Q: What does r2SCAN+rVV10 give for In$_2$P$_4$Sr$_3$ (No. 58)?
A: The calculated minimum direct band gap is 0.98 eV.

Task: estimate the DFT-r2SCAN result for beta-Mg$_2$O$_7$V$_2$.
Answer: calculated minimum direct band gap 3.14 eV

Task: estimate the DFT-r2SCAN result for larnite (Ca$_2$O$_4$Si).
Answer: calculated minimum direct band gap 5.64 eV

Q: What does DFT-r2SCAN give for FeRuO4 (P21/c)?
A: The calculated minimum direct band gap is 0.38 eV.